Calculated properties

1. Sn4S6TeSe (Cm): PBE+D3 (remark: doubtful: it includes the strain energy of another functional's geometry) energy of mixing ΔE_mix (reference states: Sn2S3Se and Sn2S3Te, both in space group Ima2) 0.620 meV per atom